Calculations on KSrLaTi2ReO9 in P3m1 with r2SCAN+U yield a gain of a spin spiral over the lowest collinear order of 11.2 meV per magnetic atom, a twist of the spin spiral of 431 ° per nm, a period of the spin spiral of 8 Å and an angle from collinear of the spiral's nearest spins that turn of 60 °.
With r2SCAN+U, we obtain for MgCoO2 in P3m1 a gain of a spin spiral over the lowest collinear order of 3.3 meV per magnetic atom, a twist of the spin spiral of 813 ° per nm, a period of the spin spiral of 4 Å and an angle from collinear of the spiral's nearest spins that turn of 60 °.
With r2SCAN+U, we obtain for CuFeIn2O5 in P-6m2 a gain of a spin spiral over the lowest collinear order of 13.3 meV per magnetic atom, a twist of the spin spiral of 737 ° per nm, a period of the spin spiral of 5 Å and an angle from collinear of the spiral's nearest spins that turn of 60 °.
Calculations on CuTiF6 in P-1 with r2SCAN+U yield a gain of a spin spiral over the lowest collinear order of 0.0 meV per magnetic atom, an angle from collinear of the spiral's nearest spins that turn of 0.00 ° and a twist of the spin spiral of 0 ° per nm.